alpha-Al$_2$O$_3$ (R$\bar{3}$c), aluminum monovacancy (V$_{Al}$), charge 0, spin 3/2, about C3 symmetry, nucleus: Al with 6 O at 1.85 to 1.97 Å, 4.0 Å from the atom with the most spin, mean of 3 alike by HSE06 hybrid DFT (remark: the ground state is unsure; the isotropic part lacks core polarization) → ²⁷Al principal hyperfine constant A$_{ii}$ (smallest in magnitude) 0.81 MHz, principal ²⁷Al hyperfine coupling of second-largest magnitude 0.91 MHz, largest-magnitude principal component of A(²⁷Al) 2.84 MHz
wurtzite AlN (P6$_3$mc), chlorine substituting for nitrogen (Cl$_{N}$), charge +1, spin 1/2, about Cs symmetry, nucleus: Al with 4 N at 1.90 to 1.93 Å and 1 Al at 2.59 Å, 2.59 Å from the atom with the most spin, mean of 2 alike by HSE06 hybrid DFT (remark: the isotropic part lacks core polarization) → ²⁷Al principal hyperfine constant A$_{ii}$ (smallest in magnitude) -3.81 MHz, principal ²⁷Al hyperfine coupling of second-largest magnitude -3.94 MHz, largest-magnitude principal component of A(²⁷Al) 23.8 MHz
tetragonal HfSiO$_4$ (I4$_1$/amd), aluminum substituting for silicon (Al$_{Si}$), charge 0, spin 1/2, about Cs symmetry, nucleus: Al with 4 O at 1.70 to 1.82 Å, part of the defect, 1.82 Å from the atom with the most spin by HSE06 hybrid DFT (remark: a lower, rearranged state exists; the isotropic part lacks core polarization) → ²⁷Al principal hyperfine constant A$_{ii}$ (smallest in magnitude) -18.7 MHz, principal ²⁷Al hyperfine coupling of second-largest magnitude -22.6 MHz, largest-magnitude principal component of A(²⁷Al) -23.6 MHz